MS-B86bl predicts that In8Al2AsPSb8 (C222) has a formation energy referenced to the I-4m2 phases of In₄AlPSb₄ and In₄AlAsSb₄ of -0.440 meV atom⁻¹.